Calculated properties

CuAl3P2Te2 (No. 115)
functional: vdW-DF-cx
GH: 30.59 GPa
Young's modulus (Voigt–Reuss–Hill average): 79.80 GPa
elastic stiffness coefficient c11: 119.1 GPa
elastic stiffness coefficient c12: 34.45 GPa
elastic stiffness coefficient c13: 53.44 GPa

MnFePdNi5 (No. 38)
functional: HSEsol
net magnetic moment μ: 1.4 μB/atom